Computed values

formula	space group	system	theory	result
AlSc2	P63/mmc	-	r²SCAN+rVV10	magnetic moment per atom 0.26 Bohr magnetons per atom
CaY2Te4	P2/m	-	r²SCAN+rVV10	magnetic moment per atom 0.00 Bohr magnetons per atom
barium pentatitanate	P21/c	zinc interstitial defect (Zn_i)	the study of a defect (r²SCAN, against HSE06's band edges, with one trapped carrier's self-interaction removed)	E_f(defect) at E_F = (E_V + E_C)/2 for the most favorable chemical potentials -2.35 eV; formation energy of the interstitial with the Fermi level at midgap, referenced to the pure element -2.35 eV
cubic perovskite MoBaO3	-	-	r²SCAN+rVV10	calculated band gap E_g 0.00 eV